Task: estimate the DFT-r2SCAN result for AuPt2Ca3 (P4/mmm).
Answer: interband imaginary permittivity ε″ at 0.5 eV 17, interband imaginary permittivity ε″ at 0.75 eV 14, interband imaginary permittivity ε″ at 1 eV 21, interband imaginary permittivity ε″ at 1.25 eV 37, interband imaginary permittivity ε″ at 1.5 eV 39 and interband imaginary permittivity ε″ at 2 eV 12

Q: What does DFT-r2SCAN give for Cu3Pt4Si (I4/mmm)?
A: The interband imaginary permittivity ε″ at 3 eV is 13 and the interband imaginary permittivity ε″ at 5 eV is 6.1.

Task: estimate the DFT-r2SCAN result for WN (Pnma).
Answer: interband imaginary permittivity ε″ at 0.5 eV 25, interband imaginary permittivity ε″ at 0.75 eV 20, interband imaginary permittivity ε″ at 1 eV 22, interband imaginary permittivity ε″ at 1.25 eV 19, interband imaginary permittivity ε″ at 1.5 eV 27 and interband imaginary permittivity ε″ at 2 eV 25

Q: What does DFT-r2SCAN give for Al2Cu2PdNiTi2 (P-4m2)?
A: The interband imaginary permittivity ε″ at 3 eV is 12 and the interband imaginary permittivity ε″ at 5 eV is 11.

Task: estimate the DFT-r2SCAN result for SnPt2Sr5 (I4/mcm).
Answer: interband imaginary permittivity ε″ at 0.5 eV 38, interband imaginary permittivity ε″ at 0.75 eV 15, interband imaginary permittivity ε″ at 1 eV 12, interband imaginary permittivity ε″ at 1.25 eV 12, interband imaginary permittivity ε″ at 1.5 eV 14 and interband imaginary permittivity ε″ at 2 eV 15

Q: What does DFT-r2SCAN give for Ga2ZnNi4La (R-3m)?
A: The interband imaginary permittivity ε″ at 3 eV is 8.3 and the interband imaginary permittivity ε″ at 5 eV is 6.5.

Q: What does DFT-r2SCAN give for ZrZn7 (P4/mmm)?
A: The interband imaginary permittivity ε″ at 3 eV is 21 and the interband imaginary permittivity ε″ at 5 eV is 8.1.

Q: What does DFT-r2SCAN give for IrInSb (F-43m)?
A: The interband imaginary permittivity ε″ at 0.5 eV is 22, the interband imaginary permittivity ε″ at 0.75 eV is 34, the interband imaginary permittivity ε″ at 1 eV is 27, the interband imaginary permittivity ε″ at 1.25 eV is 18, the interband imaginary permittivity ε″ at 1.5 eV is 16 and the interband imaginary permittivity ε″ at 2 eV is 13.

Q: What does DFT-r2SCAN give for Al2Cu2Pd2ZrHf (P-4m2)?
A: The interband imaginary permittivity ε″ at 3 eV is 9.7 and the interband imaginary permittivity ε″ at 5 eV is 13.

Q: What does DFT-r2SCAN give for Pt2PdLa (R-3m)?
A: The interband imaginary permittivity ε″ at 0.5 eV is 71, the interband imaginary permittivity ε″ at 0.75 eV is 37, the interband imaginary permittivity ε″ at 1 eV is 32, the interband imaginary permittivity ε″ at 1.25 eV is 26, the interband imaginary permittivity ε″ at 1.5 eV is 32 and the interband imaginary permittivity ε″ at 2 eV is 24.

Q: What does DFT-r2SCAN give for AlAg6Mg (P-6m2)?
A: The interband imaginary permittivity ε″ at 0.5 eV is 91, the interband imaginary permittivity ε″ at 0.75 eV is 39, the interband imaginary permittivity ε″ at 1 eV is 42, the interband imaginary permittivity ε″ at 1.25 eV is 26, the interband imaginary permittivity ε″ at 1.5 eV is 13 and the interband imaginary permittivity ε″ at 2 eV is 6.1.

Task: estimate the DFT-r2SCAN result for V6GeP (Pm-3).
Answer: interband imaginary permittivity ε″ at 3 eV 22 and interband imaginary permittivity ε″ at 5 eV 8.4

Task: estimate the DFT-r2SCAN result for La2PdPt (P21/m).
Answer: interband imaginary permittivity ε″ at 3 eV 12 and interband imaginary permittivity ε″ at 5 eV 8.5

Q: What does DFT-r2SCAN give for Al5ZnAg6 (C2/m)?
A: The interband imaginary permittivity ε″ at 0.5 eV is 47, the interband imaginary permittivity ε″ at 0.75 eV is 32, the interband imaginary permittivity ε″ at 1 eV is 32, the interband imaginary permittivity ε″ at 1.25 eV is 36, the interband imaginary permittivity ε″ at 1.5 eV is 38 and the interband imaginary permittivity ε″ at 2 eV is 32.

Q: What does DFT-r2SCAN give for Pd9ZrMg2 (P4/mmm)?
A: The interband imaginary permittivity ε″ at 0.5 eV is 64, the interband imaginary permittivity ε″ at 0.75 eV is 30, the interband imaginary permittivity ε″ at 1 eV is 20, the interband imaginary permittivity ε″ at 1.25 eV is 16, the interband imaginary permittivity ε″ at 1.5 eV is 16 and the interband imaginary permittivity ε″ at 2 eV is 34.

Task: estimate the DFT-r2SCAN result for GaIr4Sc3 (R-3m).
Answer: interband imaginary permittivity ε″ at 0.5 eV 91, interband imaginary permittivity ε″ at 0.75 eV 92, interband imaginary permittivity ε″ at 1 eV 70, interband imaginary permittivity ε″ at 1.25 eV 54, interband imaginary permittivity ε″ at 1.5 eV 24 and interband imaginary permittivity ε″ at 2 eV 17

Q: What does DFT-r2SCAN give for CdAu3Mg2Y3 (Amm2)?
A: The interband imaginary permittivity ε″ at 0.5 eV is 72, the interband imaginary permittivity ε″ at 0.75 eV is 47, the interband imaginary permittivity ε″ at 1 eV is 29, the interband imaginary permittivity ε″ at 1.25 eV is 22, the interband imaginary permittivity ε″ at 1.5 eV is 18 and the interband imaginary permittivity ε″ at 2 eV is 20.

Q: What does DFT-r2SCAN give for ZnSrGe3 (I4mm)?
A: The interband imaginary permittivity ε″ at 0.5 eV is 47, the interband imaginary permittivity ε″ at 0.75 eV is 24, the interband imaginary permittivity ε″ at 1 eV is 19, the interband imaginary permittivity ε″ at 1.25 eV is 12, the interband imaginary permittivity ε″ at 1.5 eV is 9.2 and the interband imaginary permittivity ε″ at 2 eV is 14.

Task: estimate the DFT-r2SCAN result for Au5AgPd6 (P2/m).
Answer: interband imaginary permittivity ε″ at 0.5 eV 30, interband imaginary permittivity ε″ at 0.75 eV 29, interband imaginary permittivity ε″ at 1 eV 25, interband imaginary permittivity ε″ at 1.25 eV 22, interband imaginary permittivity ε″ at 1.5 eV 19 and interband imaginary permittivity ε″ at 2 eV 15

Q: What does DFT-r2SCAN give for Al6Cu6Sc (Immm)?
A: The interband imaginary permittivity ε″ at 3 eV is 17 and the interband imaginary permittivity ε″ at 5 eV is 7.7.

Q: What does DFT-r2SCAN give for ReIr2 (Cmcm)?
A: The interband imaginary permittivity ε″ at 3 eV is 33 and the interband imaginary permittivity ε″ at 5 eV is 14.

Q: What does DFT-r2SCAN give for RhNiHfSc (F-43m)?
A: The interband imaginary permittivity ε″ at 3 eV is 9.4 and the interband imaginary permittivity ε″ at 5 eV is 9.2.

Q: What does DFT-r2SCAN give for pyrochlore Ir2In2O7?
A: The interband imaginary permittivity ε″ at 0.5 eV is 25, the interband imaginary permittivity ε″ at 0.75 eV is 10, the interband imaginary permittivity ε″ at 1 eV is 4.9, the interband imaginary permittivity ε″ at 1.25 eV is 1.2, the interband imaginary permittivity ε″ at 1.5 eV is 0.12 and the interband imaginary permittivity ε″ at 2 eV is 0.09.

Q: What does DFT-r2SCAN give for ordered W0.75Mo0.25 (P4/mmm)?
A: The interband imaginary permittivity ε″ at 0.5 eV is 28, the interband imaginary permittivity ε″ at 0.75 eV is 32, the interband imaginary permittivity ε″ at 1 eV is 22, the interband imaginary permittivity ε″ at 1.25 eV is 19, the interband imaginary permittivity ε″ at 1.5 eV is 20 and the interband imaginary permittivity ε″ at 2 eV is 25.